Computed values

r2SCAN meta-GGA predicts that hexagonal gadolinium cobalt boride Gd2Co7B3 (P6/mmm, no. 191) has a formation energy from the elements of -0.29 eV atom⁻¹.